Computed values

Task: estimate the r²SCAN result for a Zn atom (bonded to 4 O; 3.63 Å from the defect) at an O vacancy holding one H (charge -1; as H on metal; the missing O was bonded to 4 Zn; nearest metals Zn at 1.6 Å, Zn at 1.7 Å, Zn at 1.7 Å, Zn at 2.2 Å and Zn at 3.5 Å) in amorphous Ga-Zn-O with Ga:Zn = 1:5 (remark: such values missed their lab check; a learned potential made the glass; metals trap two of the electrons, and in HSE06 such forms are almost never as stable as charge +1).
Answer: quadrupole coupling C_Q of ⁶⁷Zn 26.6 MHz and field-gradient asymmetry η 0.84

Q: What does HSE06 on r2SCAN geometries give for a Zn atom (bonded to 4 O; 3.08 Å from the defect) at an O vacancy holding two H (charge +2; as one H on metal and a hydroxyl; the missing O was bonded to 4 Zn; nearest metals Zn at 1.8 Å, Zn at 2.1 Å, Zn at 2.7 Å, Zn at 2.9 Å and Ga at 3.5 Å) in amorphous In-Ga-Zn oxide (In:Ga:Zn = 1:3:6) (remark: such values missed their lab check; a learned potential made the glass)?
A: The quadrupole coupling C_Q of ⁶⁷Zn is -18.8 MHz.

Q: What does HSE06 on r2SCAN geometries give for a Zn atom (bonded to 4 O; 3.70 Å from the defect) at an O vacancy holding two H (charge 0; as two H on metals; the missing O was bonded to 4 Zn; nearest metals Zn at 1.7 Å, Zn at 2.0 Å, Zn at 2.1 Å, Zn at 2.6 Å and In at 3.1 Å) in amorphous In-Zn oxide (In:Zn = 1:5) (remark: such values missed their lab check; a learned potential made the glass)?
A: The quadrupole coupling C_Q of ⁶⁷Zn is 16.5 MHz.